Computed values

Mo₆PbC₃Ge₄ in R3m, No. 160 by vdW-DF2 (remark: doubtful: it includes the strain energy of another functional's geometry) → E_f 0.7 eV atom⁻¹